Calculated properties

DFT-r2SCAN predicts that orthorhombic MgCu2SiSe4 [Pmn2_1] has a directional harmonic mean hole mass ⟨1/m_h*⟩⁻¹ of 0.534 m_e. MACE-MPA-0 (machine-learned potential) predicts that monoclinic CuFe3PtNi [Pm] has a compression modulus of 169 GPa. DFT-HSE06 gives orthorhombic Hf4NbMoN6 [Amm2] a computed electronic band gap of 0.00 eV. PET-OMat-S (machine-learned potential) gives TiNiAgAl [F-43m] a mean atomic volume of 14.7 Å3/atom. SCAN0 predicts that tetragonal Ba2OTe [P4/nmm] (-3% isotropic strain within the (001) plane) has a photon energy at which the absorption coefficient reaches 10 μm⁻¹ of 4.420 eV, a reflectance at 589 nm of 13.88 %, a refractive index n (λ = 589 nm) of 2.187, an extinction coefficient k at 589 nm of 0.000, a refractive index n (λ = 193 nm) of 2.634 and an extinction coefficient k at 193 nm of 1.239. DFT-PBEsol predicts that orthorhombic Mn3Co2Ni7 [Pmmm] has a computed electronic band gap of 0.00 eV. EAM (force field) predicts that monoclinic NiPtAg4Cu10 [Pm] (-3% uniaxial strain parallel to [001]) has an energy relative to the unstrained structure of 6.025 meV/atom and a uniaxial normal stress (compression negative) of -4.669 GPa. DFT-HSE06 predicts that trigonal HgMg5Se4Te2 [P3m1] has a mean atomic volume of 29.1 Å3/atom. HSE12 gives tetragonal Rb2LiAuH6 [I4/mmm] a mean atomic volume of 16.4 Å3/atom. DFT-HSE06 predicts that tetragonal AuAg4Zn4 [I4/mmm] has a near-Fermi-level density of states (DOS, window half-width ≈ 0.2 eV) of 0.252 states/eV per atom. SevenNet-l3i5 (machine-learned potential) gives KScNb2O6 [I-42m] a lowest Γ-point phonon frequency excluding acoustic modes (imaginary reported as negative) of -169.3 cm-1. DFT (LDA) gives tetragonal CrPt2Ag [P4/mmm] a near-Fermi-level density of states (DOS, window half-width ≈ 0.4 eV) of 0.747 states/eV per atom and a maximum local spin moment of 1.999 Bohr magnetons. DFT-HSE06 predicts that orthorhombic Ba7Ga3O2 [Cmmm] has a computed electronic band gap of 0.00 eV. DFT-PBEsol predicts that tetragonal NbCo4Ag5 [P4/mmm] has a total magnetic moment per atom of 0.69 μ_B/atom. HSEsol predicts that hexagonal ZrAu2Al [P6_3/mmc] has a near-Fermi-level density of states (DOS, window half-width ≈ 0.2 eV) of 0.356 states/eV per atom. rev-vdW-DF2 predicts that Cr2S3Se [P3m1] (+0.5% biaxial strain in the (0001) plane) has a computed electronic band gap of 0.17 eV.